Calculated properties

Compound  Case  Functional  Remark  Classical thermal barrier for electron capture from the 1D configuration-coordinate model, starting charge state 0 [eV]  Marcus activation energy for electron capture by the defect in charge state 0 [eV]
m-hafnium oxide  Hf-site Mo, total spin moment of 2 μB in the 0 charge state and 3 μB in the -1 charge state  r2SCAN meta-GGA  such barriers missed their lab check, and real ones can be far lower  0.00  0.00